| Compound | Space group | Method | Bulk modulus [GPa] |
|---|---|---|---|
| cubic Mn4Fe3RuNi4Ga4 | P-43m, no. 215 | DFT (PBEsol) | 210 |
| monoclinic Sr6As3P | Cm, no. 8 | PET-OMAD-S (machine-learned potential) | 34 |